r2SCAN on HSE06 geometries predicts that C on N's site next to Y on Al's site in wurtzite AlN (space group P63mc) (charge 0, spin 1/2, about C3v symmetry, nucleus: N with 4 Al at 1.92 to 1.95 Å and 1 Y at 2.98 Å, 5.2 Å from the atom with the most spin) has an e²Qq/h (¹⁴N) of 0.39 MHz and a Voronoi spin population of the atom of 0.007 electrons. r2SCAN on HSE06 geometries gives an oxygen–vacancy defect pair (O$_\text{N}$–V$_\text{B}$) in hexagonal boron nitride (at the measured lattice, charge 0, spin 1, about C2v symmetry, nucleus: N with 3 B at 1.44 to 1.46 Å, 2.37 Å from the atom with the most spin, mean of 2 alike) an e²Qq/h (¹⁴N) of 0.39 MHz and a Voronoi spin population of the atom of 0.048 electrons. r2SCAN on HSE06 geometries predicts that a magnesium–phosphorus defect pair (Mg$_\text{Ga}$–P$_\text{N}$) in wurtzite gallium nitride (charge 0, spin 1/2, about C3v symmetry, nucleus: N with 3 Ga at 1.91 to 1.93 Å and 1 Mg at 1.99 Å, 3.28 Å from the atom with the most spin, mean of 3 alike) has an e²Qq/h (¹⁴N) of -1.87 MHz and a Voronoi spin population of the atom of 0.068 electrons.